DFT results

We ran LAK on r²SCAN geometries on a Ga atom (bonded to 5 O; 2.85 Å from the defect) at interstitial H (charge -1; as a hydroxyl; nearest metals Zn at 2.6 Å, In at 2.8 Å, Ga at 2.9 Å, Ga at 2.9 Å and In at 3.1 Å) in amorphous InGaZnO4 of low density (5.53 g/cm³) (remark: such values missed their lab check; a learned potential made the glass; it may ionize in a larger cell; metals trap two of the electrons, and in HSE06 such forms are almost never as stable as charge +1) and found that its ⁷¹Ga NMR quadrupolar coupling parameter C_Q is -16.1 MHz.